Calculated properties

Compound & Symmetry & Theory & Aggregate compressional wave velocity V$_{P}$ [km/s] & Transverse sound velocity v$_{t}$ of the polycrystalline aggregate [km/s] & θ$_{D}$^el [K] \\
\hline
Al2 As4 B4 P1 Sb1 & Cm & PET-OMAD-S (machine-learned potential) & 6.299 & 3.644 & 471.8 \\